[r2SCAN+rVV10] wurtzite GaN with Sr on 8.33% of the cation sites and Hf on 8.33% of the cation sites, stress-free, one quasi-random Ga40Sr4Hf4N48 cell: average Z*_Born(Ga) for directions perpendicular to c = 2.68 e, average cc component of the Born effective charge tensor of Ga = 2.80 e, average Z*_Born(Sr) for directions perpendicular to c = 2.30 e, average cc component of the Born effective charge tensor of Sr = 2.49 e, average Z*_Born(Hf) for directions perpendicular to c = 3.59 e, average cc component of the Born effective charge tensor of Hf = 4.22 e